First-principles data

Compound, Case, Functional, Remark, Result
freestanding rutile-type GeO2 (P42/mnm) nanosheet with (110) faces and a thickness of 6 cation layers, "2×1 cell, bare, doped with 2 N for O and 1 O vacancy per 36 Å² cell, dopants in the middle layers", one-shot HSE06 on r2SCAN+rVV10 orbitals and geometries, not checked against measurements, solution energy (taking up NH3 and giving off H2O) 2.288 eV per N
"β-Ga2O3(100) slab in vacuum (6 cation layers, bulk space group C2/m)", "indexed on a 12.2 × 3.0 × 5.8 Å cell, 2×1 cell, bare, doped with 2 N for O and 1 O vacancy per 35 Å² cell, dopants in the middle layers", LDA on r2SCAN+rVV10 geometries, not checked against measurements, solution energy (taking up NH3 and giving off H2O) 2.253 eV per N; magnitude of the change on doping in the vacuum-level step 1.20 eV
freestanding anatase (I41/amd) TiO2 (101) slab with 6 cation layers, "2×1 cell, bare, doped with 1 N for O and 1 F for O per 39 Å² cell, dopants in the middle layers", r2SCAN+rVV10, not checked against measurements, solution energy (taking up HF and NH3 and giving off H2O) 1.523 eV per N; magnitude of the change on doping in the vacuum-level step 0.00 eV
a free-standing (-111) film of 6 cation layers cut from monoclinic (P21/c) Hf0.5Zr0.5O2, "Hf and Zr in alternate planes, with 2 H2O taken up on each face, doped with 2 N for O and 1 O vacancy per 44 Å² cell, dopants in the outermost cation layer at the face with the higher vacuum level before doping", r2SCAN+rVV10, not checked against measurements, solution energy (taking up NH3 and giving off H2O) 1.227 eV per N